Computed values

crystal	space group	system	method	remark	result	expt.
orthorhombic HfZrPdPtSi2	Pmc2_1	-	LDA	doubtful: it includes the strain energy of another functional's geometry	E_f -1.14 eV/atom	-
Ge2SiH	-	sheet, with F for the outermost H	WC	-	electron affinity (EA) 6.17 eV	-
Hf3SeS4Te	-	sheet	PBE0@PBE	-	ionisation energy 6.55 eV	-
orthorhombic Cu4Mn2SnPtS8	Amm2	-	PBE	doubtful: it includes the strain energy of another functional's geometry	E_f -0.32 eV/atom	-
cubic Laves phase SrIr2	-	copper replacing iridium, 1 out of 16	MACE-MPA-0 (machine-learned potential)	-	ΔE_sub -0.14 eV	-
trigonal Fe2PdCo3Ni3	P31m	-	PBEsol	-	volume per atom 11.1 A^3/atom	-
chalcopyrite magnesium germanium phosphide	-	(110)-oriented surface, d_slab = 6.1 Å	HSE06@PBE	-	theoretical bandgap energy 1.27 eV	bulk MgGeP2 (sphalerite, F-43m): band gap = 2.0 eV
SnSSe	Cm	-	PBE+D3(BJ)	-	volume per atom 24.0 A^3/atom	-